Computed values

According to MACE-MPA-0 (machine-learned potential), Pd2Cu3In2 (C2/m) has a Voigt–Reuss–Hill shear modulus of 31.20 GPa, a Young's modulus (Voigt–Reuss–Hill average) of 85.56 GPa, a Poisson's ratio (Voigt–Reuss–Hill average) of 0.371, a longitudinal acoustic velocity (polycrystalline average) of 3.980 km s⁻¹, a transverse sound velocity vt of the polycrystalline aggregate of 1.802 km s⁻¹ and a Debye temperature from elastic wave velocities of 241.9 K.